{"formula": "BN", "sg": "F-43m", "case": "recoiling N atom, bonded to 4 B, 184-atom cell at 0 K, kicked along [0.17 -1 0.01], 48° from pointing at a bonded neighbour, on a line that passes 0.6 Å from the N atom 3.6 Å ahead, one trajectory after a recoil of 29.7 eV", "xc": "r²SCAN", "remark": "not checked against measurements", "stored defect energy after relaxation [eV]": 15.42}
{"formula": "IGZO", "case": "primary O recoil, layered, Ga/Zn-ordered structure, axes b < a < c, bonded to 1 Ga and 3 In, 182-atom cell at 0 K, kicked along [-0.93 1 -0.13], 51° from pointing at a bonded neighbour, on a line that passes 0.7 Å from the O atom 3.3 Å ahead, one trajectory after a recoil of 20.6 eV", "xc": "r²SCAN", "remark": "not checked against measurements", "stored defect energy after relaxation [eV]": 5.91}
{"formula": "tungsten disulfide", "case": "primary S recoil, 2H polytype, bonded to 3 W, 150-atom cell at 0 K, at r2SCAN+rVV10's lattice, kicked about 3° off [10-10], 65° from pointing at a bonded neighbour, on a line that passes 1.4 Å from the W atom 3.7 Å ahead, one trajectory after a recoil of 24.8 eV", "xc": "PBEsol on r2SCAN geometries", "remark": "not checked against measurements", "stored defect energy after relaxation [eV]": 6.12}